Simulation summary

| Crystal | System | Theory | Remark | Segregation energy from its most stable site in bulk Ru (negative if bound) (most stable site) [eV] |
|---|---|---|---|---|
| H-doped Σ7 (0001) twist grain boundary of hcp Ru | areal solute density 0.75 atoms/nm² | PBEsol | the same calculation in r2SCAN missed its lab check | -0.23 |